DFT results

β-Si3N4(10-10) after adsorption of 6.0 hydrogen atoms per nm² on the clean surface, reaction 1/2 H2(g) → H(surface), 1.32 nm² surface cell; HSE06//r²SCAN+rVV10 (remark: not checked against measurements; a rebuilt layer, which a real surface needn't reach); ΔE_r averaged over coverage from 0 to this value: -1.67 eV; mean differential reaction energy over the coverage step from 4.5 per nm² to this coverage: -1.50 eV